| Compound | Symmetry | System | Method | Result |
|---|---|---|---|---|
| Pr2AuP2O | C2/m | - | r²SCAN | heat of formation -1.8 eV atom⁻¹ |
| BiMgO(AsO4) | P-1 | (100)-oriented surface, terminated by BiO over O | r²SCAN | Δz of surface Bi (positive away from the slab center) -0.12 angstrom; Δz of surface O (positive away from the slab center) 0.00 angstrom |
| BiI3 | R-3 | - | r2SCAN+rVV10 | depth of the monolayer conduction band minimum below the vacuum level 3.83 eV; layer height h from lowest to highest nucleus 3.62 angstrom; layer strain upon isolation from the bulk 0.3 %; repeat distance per layer in the bulk 6.96 angstrom; minimum interatomic separation between neighbouring layers 4.19 angstrom |
| Nb5Pd4P4(110) slab | I4/m | terminated by Pd over NbP | r²SCAN | surface formation energy 1.6 J m-2 |